Computed values

r2SCAN run on Ru, uniaxially strained by +1% along [11̄00] finished: mean transverse normal strain = -0.226 %
r2SCAN+D3(BJ) run on tetragonal Nb₂S (space group P4/nmm, No. 129), uniaxially strained by +1% along [110] finished: mean transverse normal strain = -0.272 %
PBEsol run on calcite-type GaBO₃ (space group R3̄c, No. 167), uniaxially strained by +1.6% along [0001] finished: mean transverse normal strain = -0.289 %
r2SCAN run on LiScPb2O6 (space group R3), +0.8% uniaxial strain along [11-20] finished: mean transverse normal strain = -0.239 %
PBEsol run on chalcopyrite CuBS₂, uniaxially strained by +4.5% along [001] finished: mean transverse normal strain = -1.402 %
r2SCAN run on rhombohedral Al₅N₂P₂As (space group R3m, No. 160), uniaxially strained by -3% along [11̄00] finished: mean transverse normal strain = 0.804 %
r2SCAN run on hexagonal Ga₂Sb (space group P6₃/mmc, No. 194), uniaxially strained by -1.2% along [0001] finished: mean transverse normal strain = 0.467 %
r2SCAN run on tetragonal Si₃CGe₂ (space group I4̄m2, No. 119), uniaxially strained by -2.4% along [110] finished: mean transverse normal strain = 0.645 %
r2SCAN run on wurtzite ZnS (space group P63mc), +0.75% uniaxial strain along [1-100] finished: mean transverse normal strain = -0.217 %
r2SCAN run on tetragonal Ni₂LuB₂C (space group I4/mmm, No. 139), uniaxially strained by +1% along [001] finished: mean transverse normal strain = -0.258 %
r2SCAN run on wurtzite CdS (space group P6₃mc, No. 186), uniaxially strained by +0.5% along [11̄00] finished: mean transverse normal strain = -0.185 %
r2SCAN run on Ti6O (space group P-31m), +2% uniaxial strain along [11-20] finished: mean transverse normal strain = -0.588 %
r2SCAN run on R-Nb₂O₅, uniaxially strained by +2% along [010] finished: mean transverse normal strain = -0.551 %
HSE06 run on rhombohedral SnCdPb₂Se₄ (space group R3m, No. 160), uniaxially strained by +0.8% along [0001] finished: mean transverse normal strain = -0.254 %
r2SCAN run on trigonal Ga₃Cu₂ (space group P3̄m1, No. 164), uniaxially strained by +2.25% along [0001] finished: mean transverse normal strain = -0.686 %
HSE06 run on tetragonal ordered In₀.₂Ga₀.₄Al₀.₄As (space group I4̄m2, No. 119), uniaxially strained by -3% along [110] finished: mean transverse normal strain = 0.998 %